First-principles data

We ran r2SCAN meta-GGA on In5Al3As8 (R3m) and found that its unit-cell parameter a is 4.201 Å and its unit-cell edge length c is 82.51 Å.

When a FePd$_2$Ni$_5$(100) slab (I4/mmm) (7.3 Å film) is calculated with HSE06 hybrid DFT, the E$_{vac}$ − E$_F$ is 4.46 eV.

We ran HSE06 hybrid DFT on RbNbCl$_6$ (R$\bar{3}$m) and found that its atomic volume is 31.6 A^3/atom.

We ran TM on niobium replacing tin in fluorite-type PtSn$_2$ (1 in 16) (remark: doubtful: it includes the strain energy of another functional's geometry) and found that its substitutional energy is 0.48 eV.

We ran vdW-DF3-opt1 on nitrogen replacing carbon (site 3 of 4) in Si$_2$C (Cm) (25% N) and found that its near-Fermi-level density of states (DOS, window half-width ≈ 0.4 eV) is 0.134 states/eV per atom.

We ran PET-OMat-S (machine-learned potential) on Hf8Co4CuRh3 (I4/mmm) and found that its ΔH$_f$ is -0.53 eV/atom.

We ran r2SCAN meta-GGA on InGa$_3$As$_2$Sb$_2$ (Cm) and found that its VRH shear modulus G is 33.23 GPa, its VRH Young's modulus is 83.54 GPa, its ν (Hill average) is 0.257, its theoretical Vickers hardness (H$_v$, empirical model) is 5.018 GPa, its longitudinal sound velocity v$_l$ (polycrystalline) is 4.310 km s⁻¹ and its shear sound speed (polycrystalline) is 2.465 km s⁻¹.

Measurements on MgTi2O5 (Cmcm) find a band gap of 3.4 eV (pseudobrookite). When karrooite (MgTi2O5) (Cmcm) is calculated with HISS, the theoretical widest band gap in the vicinity of the Fermi level is 5.285 eV and the theoretical HOMO-LUMO gap is 5.285 eV.

When CaInF$_6$ (Fm$\bar{3}$m) is calculated with DFT (PBEsol), the theoretical band gap E$_g$ is 0.00 eV.

When HfZrAg (P4/mmm) is calculated with PET-MAD-S 1.6 (machine-learned potential) (remark: without LO-TO splitting), the highest Γ-point phonon frequency is 187 1/cm.

When titanium replacing zirconium in Zr$_2$MoB$_6$ (P6/mmm) (1 in 12) is calculated with r2SCAN meta-GGA (remark: doubtful: it includes the strain energy of another functional's geometry), the substitutional energy is 0.04 eV.

When Ga substituting for Ge in La4Ge2As (I-42d) (1 in 8) is calculated with HSE06 hybrid DFT, the near-Fermi-level density of states (DOS, window half-width ≈ 0.4 eV) is 0.598 states/eV per atom.

When the (001) surface of CrNi2 (I4/mmm) (16.0 Å film) is calculated with DFT-LDA, the near-Fermi-level density of states (DOS, window half-width ≈ 0.2 eV) is 1.122 states/eV per atom.

When InFe$_3$Ir$_4$O$_{14}$ (R$\bar{3}$m) is calculated with PBEsol+DMFT (remark: not the ground state), the largest screened d-shell local moment in the paramagnetic phase is 4.749 Bohr magnetons and the maximum instantaneous local moment of a d shell is 4.777 Bohr magnetons.

We ran r²SCAN+SOC on a neutral vacancy on the selenium sublattice in Sc$_4$SeS$_3$ (Cmmm) (32-atom cell) and found that its near-Fermi-level density of states (DOS, window half-width ≈ 0.4 eV) is 0.499 states/eV per atom.

We ran DFT-LDA on selenium replacing oxygen (3-fold site) in ZnMn$_2$SnO$_6$ (R3) (1 in 24) and found that its theoretical HOMO-LUMO gap is 0.000 eV.

We ran HISS on a (100)-cut slab of BeTl$_2$SiTe$_4$ (about 8 Å thick (on the ordered crystal's own axes), with Se for the outermost Te) and found that its theoretical band gap E$_g$ is 1.41 eV.

When Al substituting for Mg in MgNiAu6 (P4/mmm) (1 in 4) is calculated with r²SCAN+SOC, the near-Fermi-level density of states (DOS, window half-width ≈ 0.4 eV) is 0.460 states/eV per atom.

When rhombohedral ZnGeS3 (R-3, #148) is calculated with HSE06+D3, the unit-cell parameter a is 6.087 Å, the unit-cell edge length c is 17.93 Å, the theoretical density is 4.055 g/cc, the average nearest-neighbor distance ⟨d$_{NN}$⟩ is 2.293 Å and the average nearest-neighbor distance around Ge (CN = 6) is 2.390 Å.

We ran r²SCAN+rVV10 on a neutral molybdenum-on-tantalum antisite (next to 6 Se) in TaMoSe$_3$Te (Pmm2) (24-atom cell) and found that its average outward breathing displacement of the defect's nearest neighbours is -0.027 Å and its maximum atomic displacement in the host lattice is 0.031 Å.

When RhNi$_3$Ag$_2$ (P1) is calculated with DFT (PBEsol) (remark: doubtful: the cells may differ in a second way, such as a distortion that only some of them made, so their differences needn't come from the stated change), the near-Fermi-level density of states (DOS, window half-width ≈ 0.4 eV) is 1.322 states/eV per atom, the spin polarization around the Fermi energy is -37.89 % and the max. atomic spin moment m$_s$ is 0.555 Bohr magnetons.

When Cd substituting for Ga in OsGa2 (Fddd) (1 in 24) is calculated with r²SCAN+D3(BJ)+SOC (remark: doubtful: it includes the strain energy of another functional's geometry), the substitutional energy is 2.00 eV.

We ran DFT-LDA on a Co$_5$Pd(10$\bar{1}$0) slab (P$\bar{3}$m1) (6.6 Å film) (remark: doubtful: it includes the strain energy of another functional's geometry) and found that its surface energy γ is 2.91 J/m2.

When Ba$_8$Te$_4$PS$_{15}$ (Cm) is calculated with B1WC, the theoretical widest band gap in the vicinity of the Fermi level is 0.972 eV, the theoretical HOMO-LUMO gap is 0.972 eV and the max. atomic spin moment m$_s$ is 0.263 Bohr magnetons.

We ran DFT (PBEsol) on a (100)-cut slab of FeIr$_2$Pt (about 8 Å thick, with Mn for the outermost Fe) and found that its near-Fermi-level density of states (DOS, window half-width ≈ 0.2 eV) is 1.013 states/eV per atom, its spin polarization around the Fermi energy is 6.24 % and its max. atomic spin moment m$_s$ is 3.777 Bohr magnetons.

When a Co$_4$AgSe$_8$(001) slab (F$\bar{4}$3m) (5.0 Å film) is calculated with DFT (PBEsol), the near-Fermi-level density of states (DOS, window half-width ≈ 0.2 eV) is 0.944 states/eV per atom.

We ran HSE06 hybrid DFT on Cl substituting for O in LaYO3 (P-6m2) (1 in 18) and found that its theoretical widest band gap in the vicinity of the Fermi level is 3.077 eV and its theoretical HOMO-LUMO gap is 0.000 eV.

We ran HISS on a (100)-cut slab of WRh$_2$Co (about 8 Å thick ({0001} on the underlying hexagonal axes), with Cu for the outermost Co) (remark: doubtful: a missing or small moment may come from starting with too little spin, or none) and found that its near-Fermi-level density of states (DOS, window half-width ≈ 0.2 eV) is 0.367 states/eV per atom.

We ran rigid-ion Morse (force field) on the (10-11) surface of CaTiO3 (R-3) (17.4 Å film) and found that its surface energy γ is 1.41 J/m2.

When the (10-10) surface of Ca4Mg3 (R-3) (8.6 Å film) is calculated with BEEF-vdW, the theoretical band gap E$_g$ is 0.00 eV.

We ran DFT (PBEsol) on a TiCo$_4$Ge$_6$(001) slab (I$\bar{4}$2m) (12.7 Å film) and found that its near-Fermi-level density of states (DOS, window half-width ≈ 0.2 eV) is 0.601 states/eV per atom.

When magnesium replacing indium (next to 9 In) in CoIn$_8$ (P31m) (1 in 24) is calculated with r²SCAN+rVV10+SOC, the near-Fermi-level density of states (DOS, window half-width ≈ 0.4 eV) is 0.489 states/eV per atom.